zb-ZnO:Na,Ga with Na on 16.7% and Ga on 16.7% of cation sites, zero stress, one Zn$_{32}$Na$_8$Ga$_8$O$_{48}$ special quasirandom structure (SQS) by r²SCAN+rVV10 → effective coordination number of Zn 3.8, mean bond length of Zn 1.962 Å, effective coordination number of Ga 3.9, mean bond length of Ga 1.864 Å, effective coordination number of Na 4.0, mean bond length of Na 2.186 Å